We ran HSE06 hybrid DFT on GeSi$_{11}$C$_{12}$ [P$\bar{4}$m2, #115] (carriers: electrons) and found that its smallest principal electron effective mass (HSE06) is 0.25 m_e, its effective mass m* of electrons along the axis of largest mass from the HSE06 hybrid functional is 0.98 m_e, its assured electron DOS mass m$_{de}$ calculated with the HSE06 hybrid functional is 0.43 m_e, its n-type Fermi surface complexity factor N$_v$*K* from HSE06 is 1.9, its assured electron complexity factor (HSE06) is 1.4 and its smallest HSE06-calculated vertical energy difference between the electron band and the next band near the CB edge is 0.00 eV. We ran r²SCAN+rVV10 on Ba$_3$Pd$_2$Cu$_2$ [R$\bar{3}$m, #166] and found that its G is 9 GPa and its modulus of elasticity is 23 GPa. We ran DFT (PBEsol) on Mo$_3$Re$_4$Al (211) [Im$\bar{3}$m, #229] and found that its surface energy γ is 3.3 J m⁻². When KAl2GeAs [P63mc] (temperature: 300) is calculated with r²SCAN+rVV10, the κ$_{ph}$ ∥ c (300 K, BTE, r2SCAN) is 1.90 W/(m K).